Simulation summary

Cs3CoF6 (Fm-3m) was studied in DFT-HSE06, where its calculated band gap equals 5.49 eV.